DFT results

PBE gives the (11-20) surface of ZrTe [P-6m2] (15.2 Å film) a work function of 3.64 eV.
PBE gives AlGaIn2P4 [Pm] (remark: doubtful: it includes the strain energy of another functional's geometry) an energy of mixing from In3AlP4 and Ga3AlP4 in the Amm2 structure of 16.91 meV/atom.
optB86b-vdW gives a neutral H interstitial in TiNi3-type ThPd3 [P63/mmc] (32-atom cell, Pd-rich) (remark: doubtful: it includes the strain energy of another functional's geometry) a formation energy of 0.27 eV.
LAK predicts that the (11-20) face of Al2AsSb [R3m] (12.7 Å thick) has an ionization potential of 5.17 eV.
MACE-MPA-0 (machine-learned potential) predicts that SiAs2O7 [P2_1/c] has a formation energy of -1.63 eV/atom.
PBE0@PBE gives a sheet of Bi4SeTe5 [Pm] (1 layer) a calculated smallest direct gap of 2.468 eV.
PBEsol predicts that the (010) face of AgCoAs4 [P2_1/c] (9.0 Å thick) (remark: doubtful: it includes the strain energy of another functional's geometry) has a surface energy of 0.64 J/m2.
PBE predicts that the (010) face of SnSiO4 [Cmmm] (9.8 Å thick) has a calculated band gap of 1.24 eV.
PBE gives the (100) face of NiPdSi2 [Pmn2_1] (8.5 Å thick) a mean distance to the nearest neighbour of 2.314 Å, a distance between the film's outermost nuclei of 6.731 Å and a shortest distance between two atoms of 2.230 Å.
PET-MAD-S 1.6 (machine-learned potential) predicts that Ti6InSn [P-6m2] has a volume of 17.9 Å³/atom.
LDA gives Zr2SeTe3 [P3m1] a density of states within about 0.4 eV of the Fermi level of 0.313 states/eV per atom.
rev-vdW-DF2 gives Sb replacing Te (Sb_Te) (site 1 of 3) in MoWSTe3 [P-3m1] (1/18 substitution) (remark: doubtful) a lattice constant c of 27.36 Å.
PBE predicts that rock-salt ZrC has a density of states within about 0.2 eV of the Fermi level of 0.150 states/eV per atom and a mean Fermi velocity of 5.620 10⁵ m/s.
HSE06@PBE predicts that a nanosheet of PtSnS4 [P2/m] (N = 2 layers) has a calculated band gap of 2.07 eV.
PBE predicts that the (11-20) face of Zn5S2Se2Te [R3m] (4.0 Å thick) has an ionization potential of 5.66 eV.
RPBE predicts that zinc-blende SnSi has a bulk modulus of 52 GPa.
PBE predicts that B1 ScN has a lattice constant a of 4.518 Å. In experiments on it, a = 4.496 Å (face-centred cubic).
PBEsol predicts that Fe replacing Zn (Fe_Zn) (site 1 of 2) in ZnMgO2 [P3m1] (1/8 substitution) (remark: doubtful: the moment doesn't fit the electron count, so bands are partly filled on this k-mesh) has a net spin moment of the cell of 4.17 μB and a largest spin moment on one atom of 3.561 μB.
HSE03 predicts that the (010) face of SnGeS2 [Cm] (7.9 Å thick) has a calculated band gap of 1.42 eV.
MACE-MPA-0 (machine-learned potential) gives AlGaO3 [Pmn2_1] a formation energy of -2.52 eV/atom.
vdW-DF2 gives AlVO3 [R-3] a largest spin moment on one atom of 1.786 μB.
PBEsol+D3(BJ) gives beta-Sn3N4 (remark: doubtful: it includes the strain energy of another functional's geometry) a formation energy of 0.13 eV/atom.
PBEsol gives Se replacing Te (Se_Te) (4-fold site) in a sheet of LaTe3 (1/24 substitution) (remark: doubtful) a work function of 5.45 eV.
PBEsol predicts that Ni2WFe7 [Amm2] has a density of states within about 0.4 eV of the Fermi level of 0.879 states/eV per atom, a spin polarisation near the Fermi level of -4.91 %, a largest spin moment on one atom of 2.488 μB and an energy of mixing from Fe4Ni and W4Ni in the Fmmm structure of 7.394 meV/atom.